First-principles data

BI3 adsorbed on Mo(321) / RPBE//rev-vdW-DF2 (remark: the same calculation in rev-vdW-DF2 missed its lab check on binding energies; an adsorbate has partly split; some starts fell apart, so it may be short-lived) / harmonic free energy of adsorption at 10 Pa (200 °C): 0.47 eV / harmonic free energy of adsorption at 10 Pa (300 °C): 0.71 eV / harmonic free energy of adsorption at 10 Pa (400 °C): 0.95 eV
amorphous Al2O3 sandwiched between Mo(110) electrodes with 6.2 additional O atoms/nm², O atom (bonded to 3 Al at 1.72 to 1.82 Å; 2.4 Å from the defect's centre; 3.5 Å into the amorphous Al2O3 from the electrode's outer plane) at an O vacancy (3.9 Å into the amorphous Al2O3 from the electrode's outer plane) in a stack / r²SCAN ΔSCF (remark: atoms' shifts narrowly missed their lab check; one small model of the interface; the stack has a lower, rebuilt form; includes a wider rearrangement of the stack; the shift's zero is unsure by a few tenths of an eV) / core-level O 1s binding-energy shift (relative to the mean line 3 to 5.5 Å from the metal in the amorphous Al2O3 without the defect): 0.75 eV
vacancy-compensated Zn-doped Pca2₁ Hf0.5Zr0.5O2, Zn on 3.12% of cation sites and vacancies on 1.56% of O sites, stress-free, one quasi-random Zr16Hf15ZnO63 cell, lowest unconstrained path found for polarization reversal in 32 formula units / r2SCAN meta-GGA (remark: not checked against measurements) / switching barrier: 39.1 meV per formula unit
W (space group No. 229), Co on W's site at the 1/2⟨111⟩ 71° mixed dislocation, Burgers vector 1/2⟨111⟩, line along ⟨111⟩, glide plane (110), one defect per 8.2 Å of line / DFT (PBEsol) (remark: the same calculation in r2SCAN missed its lab check) / binding energy to the dislocation (positive if they attract): 1.61 eV
hydroxyl-terminated wurtzite ZnO(0001) with bridging OH at a surface density of 5.6 nm⁻², surface Zn atom (bonded to 3 O, and to Cl of the adsorbate; 1.3 Å below the adsorbate-free surface's top heavy atom) beside reacted SiMe3Cl (split into C3H9Si (on O) and Cl (on Zn)), coverage 0.92 per nm² / HSE06 ΔSCF on r²SCAN+rVV10 geometries (remark: its lab check passed, but had no case like this; the slab has an unscreened polarization field; the slab's own field lowers the top's lines by roughly 0.2 eV against the substrate's; its calibration, in a metal, may not carry over; other products may be lower) / core-level Zn 2p3/2 binding energy (from the vacuum level of the adsorbate-free surface, calibrated to one measured line): 1024.47 eV
tetragonal TiPbO3, Co interstitial (Co_i) / HSE06 + a hydrogenic model with r²SCAN's band mass (remark: a lower state may be missing; less sure for a partly filled d or f shell; the host's gap is unsure; this method missed its lab check) / transition level above valence band (+1/0): 3.14 eV / transition level below conduction band (+1/0): 0.01 eV
Si(001)-(2×1) slab with the remaining surface sites passivated by hydrogen, band of the umbrella of GeH3 bonded to Ge (one mode per cell) at the reacting site after the step GeH4(g) → GeH3* + H* (at the two atoms of one dimer (bare Si and bare Ge)), 2.4 nm² cell / r²SCAN+rVV10 (remark: the product may have lower forms) / harmonic wavenumber: 772 cm-1 / harmonic wavenumber with D in place of H: 554 cm-1
amorphous ternary oxide containing indium and gallium in a mole ratio of 1 to 2, O atom (bonded to 1 In and 2 Ga; 2.54 Å from the defect) at an O vacancy holding two H (charge +2; as one H on metal and a hydroxyl; the missing O was bonded to 1 In and 2 Ga; nearest metals Ga at 1.8 Å, In at 2.1 Å, Ga at 2.2 Å, In at 3.3 Å and Ga at 3.6 Å) / r2SCAN meta-GGA (remark: not checked against measurements; a learned potential made the glass; the structure isn't a minimum in HSE06; without the cell's charged background, about 0.2 eV higher per unit of positive charge; with the core hole its sign may differ) / initial-state O 1s binding-energy shift (relative to its element's mean in the defect-free film): 0.14 eV / initial-state O 1s binding-energy shift (relative to the same atom without the defect): 0.35 eV